[ωB97X] Cs₂Na₂HfSe₃S (P1): theoretical band gap Eg = 7.53 eV
[r2SCAN+rVV10] Mn2CoIn (F-43m), -0.5% biaxial strain in the (111) plane (remark: not the ground state): theoretical band gap Eg = 0.00 eV
[HSE03] HgLaScCd (F-43m): theoretical band gap Eg = 0.00 eV
[HSE06] kesterite Ag₂ZnSnS₄: theoretical band gap Eg = 1.73 eV